{"compound": "SnRhRu", "space_group": "Pnma", "system": "element: Sn", "method": "a learned potential, harmonic, on a structure that the potential relaxed and DFT didn't", "lowest zone-center optical phonon frequency (MLIP, imaginary shown as negative) [cm⁻¹]": 76, "MLIP highest zone-center phonon frequency without the non-analytical correction [cm⁻¹]": 244, "minimum phonon frequency over cell-doubling q-points with a machine-learned interatomic potential (negative values denote imaginary frequencies) [cm⁻¹]": 43, "MLIP minimum phonon frequency ω_min (negative if imaginary, otherwise 0) [cm⁻¹]": 0, "maximum phonon frequency (machine-learning potential) [cm⁻¹]": 249, "⟨ω_ph⟩ (ML potential) [cm⁻¹]": 156}